First-principles data

the elementary step SiCl3N(C(CH3)(NCH3))(CH3)* → SiCl3* + Me-amd* on NiSi(111) with mixed Ni/Si termination (Me-amd: N,N'-dimethylacetamidinate) was studied in r²SCAN+rVV10//rev-vdW-DF2 (remark: not checked against measurements; a lower, chelated state may have been missed), where its reaction energy with each species adsorbed separately equals -1.47 eV.
monoclinic TaS3 (P21/m) (r²SCAN geometry, b < a < c setting) was studied in LAK (remark: without dispersion, so weakly bound layers or chains may lie too far apart), where its ρ0λ from the directionally averaged conductivity in the constant-mean-free-path approximation equals 66.8 ×10⁻¹⁶ Ω m².
the gas-phase dissociation Ru(allyl)I(CO)⁺ → Ru(allyl)(CO) + I⁺ was studied in ωB97M-V//ωB97X-D3(BJ) (remark: not checked against measurements; includes a large, rough spin-orbit shift), where its dissociation energy (T = 0 K) equals 5.03 eV.
Within HSE06 on r²SCAN+rVV10 geometries, Sn replacing a host Nb atom at the 180° domain wall lying in the (11-20) plane of ferroelectric LiNbO3 (R3c) (wall of Y type, charge -1, defect at (0, 0, 0) in the non-polar parent phase's rhombohedral cell, coverage of one defect per 82 Å² of wall) (remark: not checked against measurements; uncorrected for its images' field, which can attract the wall) is found to have a domain-wall step barrier through the defect, easier direction of 0.112 eV, an energy barrier for the domain wall to step through the defect in the harder direction of 0.114 eV, a highest overall energy barrier for domain-wall motion past the defect in the easier direction of 0.363 eV and a ΔE_barrier for the DW to pass the defect, overall, harder direction of 0.364 eV.
Within r²SCAN+rVV10, ClF3/Si(100)-p(2×2), clean surface with buckled dimers (coverage 0.85 per nm², reacted: split into Cl (on Si) and 3 × F (on Si), 3 Cl-F bonds opened) (remark: this method missed its lab check) is found to have a reactive adsorption energy from the gas (negative if exothermic) of -15.07 eV.
An In atom (neighbours O at 2.12, 2.13, 2.19, 2.31 and 2.59 Å; H at 1.82 Å; nearest metal In at 3.19 Å; 1.82 Å from the defect) at an O vacancy holding two H (charge 0; as two H on metals; the missing O was bonded to 4 In; nearest metals In at 2.1 Å, In at 2.2 Å, In at 2.7 Å, In at 3.0 Å and In at 3.5 Å) in amorphous InZnO_x (In/Zn = 2/1) was studied in r2SCAN (remark: such values missed their lab check, which had only other elements; a learned potential made the glass; the structure isn't a minimum in HSE06), where its C_Q (e²qQ/h) of ¹¹⁵In equals 396 MHz and its ηQ equals 0.30.
Within LDA, polar orthorhombic (Pca21) ZrO2 with Be on 3.12% of the cation sites and compensating vacancies on 1.56% of the O sites ((001) film at 0% biaxial strain, one quasi-random Zr31BeO63 cell, single domain, axis 1 the long one and 3 along the polarization as counted from fluorite) (remark: not checked against measurements) is found to have a second-order elastic constant C11 of 370 GPa, a second-order elastic constant C22 of 374 GPa, a second-order elastic constant C33 of 358 GPa, a second-order elastic constant C23 of 126 GPa, a second-order elastic constant C13 of 127 GPa and a second-order elastic constant C12 of 154 GPa.
Within r²SCAN-D4//rev-vdW-DF2, the sublimation 1/2 Ga2(tBu-dad)2H2(s) → GaC10H21N2(g) (molecular crystal in P21/c with Z = 2 in the primitive cell, ordered approximant of a disordered structure) (remark: the same calculation in rev-vdW-DF2 missed its lab check on differences between like compounds) is found to have an electronic energy change on sublimation (no vibrational terms) of 123.7 kJ mol⁻¹ and a subl. enthalpy (298 K, ΔE_static − 2RT approximation) of 118.8 kJ mol⁻¹.
C substituting for Se in freestanding pentagonal-structured monolayer PdSe2 was studied in r²SCAN+rVV10 (remark: not checked against measurements), where its formation energy when neutral (from graphite and solid Se) equals 3.24 eV.
an isolated pair of neutral Sc and Y atoms (lowest electronic state found, head-on collision, by centre-of-mass energy) was studied in scalar-relativistic Hartree-Fock (remark: not checked against measurements), where its closest-approach distance at 3000 eV equals 0.3883 Å.
Within PBE0-D3(BJ)//ωB97X-D3(BJ), the gas-phase ion-pair formation e⁻ + Ir(MeCp)(C2H4)2 → Ir(MeCp)(C2H4)⁻ + C2H4⁺ + e⁻ (remark: not checked against measurements) is found to have a thermochemical onset at 0 K of 11.61 eV.
A Ga atom (bonded to 5 O; 3.84 Å from the defect) at an O vacancy holding two H (charge 0; as two H on metals; the missing O was bonded to 2 Ga and 1 Zn; nearest metals Zn at 1.8 Å, Ga at 2.0 Å, Ga at 2.2 Å, In at 3.6 Å and Zn at 3.7 Å) in amorphous InGaZnO4 (cooled at 270 K/ps) was studied in r2SCAN (remark: such values missed their lab check; a learned potential made the glass; includes a lasting rearrangement of the glass), where its ⁷¹Ga quadrupolar coupling constant C_Q equals -26.3 MHz and its ηQ equals 0.79.